Computed values

Q: What does HSE06 give for w-Zn0.67Mg0.33O with 12.5% Ga and 6.25% compensating vacancies on the cation sublattice (zero pressure, one Zn23Mg16Ga6O48 SQS) (remark: not checked against measurements)?
A: The lattice constant a is 3.261 Å and the lattice constant c is 5.120 Å.

Q: What does r2SCAN give for ZrO2 in the polar orthorhombic Pca2_1 structure with Ga replacing 6.25% and Sc replacing 6.25% of the cations, charge-balanced by vacancies on 3.12% of the O sites (zero pressure, one Zr28Ga2Sc2O62 SQS) (remark: the polar phase is strongly distorted; linear only in small fields)?
A: The mean static permittivity (at fixed strain) is 35.2, the static permittivity along the long axis a (at fixed strain) is 21.0, the static permittivity along b (at fixed strain) is 32.0 and the static permittivity along the polar axis c (at fixed strain) is 52.5.